DFT-r2SCAN gives a substitutional Re impurity at the Al site in alpha-aluminium fluoride (R-3c) (remark: this charge state isn't settled) a shortest Re–F bond length, q = +3 of 1.83 Å, a magnitude of the Re displacement from its lattice site for defect charge +3 of 0.00 Å, a shortest Re–F bond length, q = +2 of 1.89 Å, a magnitude of the Re displacement from its lattice site for defect charge +2 of 0.01 Å, a shortest Re–F bond length, q = +1 of 1.95 Å and a magnitude of the Re displacement from its lattice site for defect charge +1 of 0.00 Å.